DFT results

compound, case, theory, remark, electronic energy of the product complex relative to the separated reactants [kJ/mol]
HF₂⁻ attack on a Sn(OH)₃-OSn(OH)₃ cluster representing SnO₂ with Sn–O bond rupture in aqueous medium, "3 additional explicit water molecules, 1 M etchant, pathway in which the metal first binds the incoming group", ωB97M-V/SMD//B3LYP-D4, "this method missed its lab check; includes the metal's uptake of water; the metal may hold too few waters; forms with a further bridge, which can be much lower, were left out", -215.5
HF₂⁻ attack on a Si(OH)₃-OSi(OSiH₃)₃ cluster representing SiO₂ with Si–O bond rupture in aqueous medium, "1 M etchant, 3 more waters treated explicitly, associative channel", ωB97M-V/SMD//B3LYP-D4, this method missed its lab check, -68.2
Ge–Ge bond scission in the Ge model cluster Ge(GeH₃)(OH)₂–GeH₃ by F⁻(aq), "1 M etchant, 4 more waters treated explicitly, associative channel", ωB97M-V/SMD//B3LYP-D4, this method missed its lab check, -21.0
Si–F bond cleavage in Si(OH)₃-F by H2O in aqueous solution, "associative mechanism, in pure water, 6 extra water molecules treated explicitly", ωB97M-V/SMD//B3LYP-D4, this method missed its lab check, -28.6
silicon oxidation by aqueous H₂O₂ in the cluster approximation (Si-Si bond of SiF₃-SiH₂SiH₃), multistep oxidation in 1 M etchant with 3 extra explicit solvent waters, ωB97M-V/SMD//B3LYP-D4, this method missed its lab check, -581.2
HF₂⁻ attack on an AlCl₂(H₂O)-NHAl(OH)₂(H₂O) cluster representing AlN with Al–N bond rupture in aqueous medium, "3 additional explicit water molecules, 1 M etchant, pathway in which the metal first binds the incoming group", ωB97M-V/SMD//B3LYP-D4, "this method missed its lab check; includes the metal's uptake of water; the metal may hold too few waters; forms with a further bridge, which can be much lower, were left out", -191.9
neutral aqueous hydrolysis of AlF₂(H₂O)–OAl(OH)₂(H₂O) (a cluster mimicking Al₂O₃) at the Al–O bond, hydrolytic cleavage in neat water with 3 additional explicit waters, ωB97M-V/SMD//B3LYP-D4, "this method missed its lab check; includes the metal's uptake of water; the metal may hold too few waters; forms with a further bridge, which can be much lower, were left out", -89.3
H₃PO₄-mediated Ga–P bond scission in the GaP model cluster Ga(OH)₂(H₂O)-PH₂ in water, "microsolvated with 1 extra explicit H₂O, c(etchant) = 1 mol L⁻¹, new group adds to the metal first", ωB97M-V/SMD//B3LYP-D4, this method missed its lab check; includes the metal's uptake of water; the metal may hold too few waters, -92.4
the aqueous cleavage of the Mo-O bond of MoO2(OH)-OMoO2OH (a cluster model of MoO3) by H3PO4, "4 further explicit waters, etchant at 1 mol/L, a path on which the metal first binds the new group", ωB97M-V/SMD//B3LYP-D4, "this method missed its lab check; includes the metal's uptake of water; the metal may hold too few waters; forms with a further bridge, which can be much lower, were left out", -76.6
Si-Si bond-breaking attack of HF₂⁻(aq) on the SiF₃-SiH(SiH₃)₂ cluster model of silicon, "1 M etchant, 3 more waters treated explicitly, associative channel", ωB97M-V/SMD//B3LYP-D4, this method missed its lab check, -223.4
HF₂⁻ attack on a SiF₃-Ge(GeH₃)₃ cluster representing SiGe with Si–Ge bond rupture in aqueous medium, "1 M etchant, 3 more waters treated explicitly, associative channel", ωB97M-V/SMD//B3LYP-D4, this method missed its lab check, -200.0